The (013) surface of Li12Mg5Zn4S15 [Imm2] was studied in r2SCAN (remark: may be polar), where its specific surface energy equals 0.62 J/m^2.
The (121) surface of Mg13Cd4In2Te18 [Pmm2] was studied in r2SCAN (remark: perhaps lowered by a distortion), where its specific surface energy equals 0.35 J/m^2.
Within r2SCAN, the NiPt<sub>6</sub>Al(111) surface [P4/mmm, No. 123] is found to have a specific surface energy of 1.93 J/m^2.
Within r2SCAN, the ScTiO<sub>3</sub>(110) surface [Pnma, No. 62] is found to have a specific surface energy of 1.51 J/m^2.
The (100) surface of ScNi4Si [Cccm] (no spin) was studied in r2SCAN, where its specific surface energy equals 2.12 J/m^2.
The (110) surface of Li4Hg16Zn13Mn2Se32 [Cmm2] was studied in r²SCAN+rVV10, where its specific surface energy equals 0.48 J/m^2.
Within r2SCAN, the (131) surface of Zr3AlGe2Si3 [Cmcm] is found to have a specific surface energy of 1.71 J/m^2.
The (110) surface of Ca2GaAlO5 [Ima2] was studied in r2SCAN (remark: may be polar), where its specific surface energy equals 1.98 J/m^2.
Within r2SCAN, the La<sub>15</sub>TcO<sub>15</sub>Se<sub>4</sub>S<sub>8</sub>F(101) surface [Pm, No. 6] is found to have a specific surface energy of 0.69 J/m^2.
the Cr<sub>2</sub>Pa<sub>2</sub>O<sub>11</sub>(0001) surface [R-3m, No. 166] (no spin) was studied in r2SCAN, where its specific surface energy equals 0.04 J/m^2.
Within r²SCAN+U+rVV10, the H4 Mn1 O6 P2 (100) surface [C2/c] is found to have a specific surface energy of 0.11 J/m^2.
The (31-1) surface of Ge2Sb2O9 [C2/c] was studied in r2SCAN, where its specific surface energy equals 1.03 J/m^2.
Within PBEsol, the (111) surface of Ta3VAsP3 [Pmm2] is found to have a specific surface energy of 2.50 J/m^2.
the Sc<sub>3</sub>SiSb(001) surface [P4/nmm, No. 129] was studied in r2SCAN, where its specific surface energy equals 0.47 J/m^2.
Within r²SCAN+rVV10, the As<sub>2</sub>O<sub>5</sub>(011) surface [Pnma, No. 62] is found to have a specific surface energy of 0.90 J/m^2.
the CsBaTa<sub>2</sub>O<sub>6</sub>F(001) surface [P4/mmm, No. 123] was studied in r2SCAN, where its specific surface energy equals 0.28 J/m^2.
Within r2SCAN, the CsTlZrF<sub>8</sub>(001) surface [C2/c, No. 15] is found to have a specific surface energy of 0.27 J/m^2.
Within r2SCAN, the Hf<sub>5</sub>Si<sub>4</sub>(100) surface [P4<sub>1</sub>2<sub>1</sub>2, No. 92] is found to have a specific surface energy of 2.10 J/m^2.
the CaBr<sub>2</sub>(221) surface [Pa-3, No. 205] was studied in r²SCAN+rVV10, where its specific surface energy equals 0.38 J/m^2.
Within r²SCAN+rVV10, the ZnNiP<sub>2</sub>S<sub>6</sub>(010) surface [P2<sub>1</sub>, No. 4] is found to have a specific surface energy of 0.15 J/m^2.
Within r²SCAN+rVV10, the (110) surface of CdIn2GeP4 [Pmn21] is found to have a specific surface energy of 0.72 J/m^2.
Within r²SCAN+rVV10, the W<sub>3</sub>TeSe<sub>5</sub>(310) surface [Cmc2<sub>1</sub>, No. 36] is found to have a specific surface energy of 1.21 J/m^2.
the Sc<sub>17</sub>Ti<sub>4</sub>Ta<sub>4</sub>C<sub>21</sub>(10-2) surface [P-1, No. 2] was studied in r2SCAN, where its specific surface energy equals 1.95 J/m^2.
Within r2SCAN, the BaSc<sub>2</sub>Os(001) surface [P4/nmm, No. 129] is found to have a specific surface energy of 0.33 J/m^2.
Within r²SCAN+rVV10, the U(HPO<sub>3</sub>)<sub>2</sub>(0001) surface [P-3m1, No. 164] is found to have a specific surface energy of 0.13 J/m^2.
Within r2SCAN, the LaNiSb(11-24) surface [P6<sub>3</sub>/mmc, No. 194] (no spin) is found to have a specific surface energy of 0.92 J/m^2.
Within r²SCAN+U, the Al<sub>3</sub>VO<sub>6</sub>(001) surface [Pc, No. 7] is found to have a specific surface energy of 1.71 J/m^2.
the Ga<sub>2</sub>Al<sub>5</sub>IrO<sub>12</sub>(100) surface [P-1, No. 2] was studied in r2SCAN, where its specific surface energy equals 0.95 J/m^2.
Within r2SCAN, the Ru<sub>2</sub>Si(30-32) surface [P-62m, No. 189] is found to have a specific surface energy of 2.28 J/m^2.
the Mg<sub>2</sub>SnI<sub>6</sub>(10-14) surface [R3m, No. 160] was studied in r²SCAN+rVV10, where its specific surface energy equals 0.18 J/m^2.
the GeTe<sub>2</sub>(11-20) surface [P-3m1, No. 164] was studied in r²SCAN+rVV10, where its specific surface energy equals 0.35 J/m^2.
Within r²SCAN+rVV10, the Pb<sub>7</sub>SnTe<sub>8</sub>(120) surface [P-1, No. 2] is found to have a specific surface energy of 0.32 J/m^2.